First-principles data

With transition-state theory on r2SCAN+rVV10, we obtain for trichloro(cyclopentadienyl)hafnium adsorbed on a full inhibitor layer of aniline (bound by aniline → C6H6N* + ½ H2; 5.4 per nm²), less one molecule per cell, on bare Cu(111) (1.48 nm² cell, gas at 10 Pa) (remark: not checked against measurements; with estimated vibrations) a log10 of the equilibrium fractional coverage by the intact molecule at 250 °C, ignoring reactions of -9.4.
With r2SCAN-D4//ωB97X-D3(BJ), we obtain for the gas-phase dissociative ionization e⁻ + Te(iPr) → Te⁺ + iPr + 2 e⁻ (remark: not checked against measurements; a structure keeps a stray imaginary mode) a thermodynamic threshold (T = 0 K) of 10.93 eV.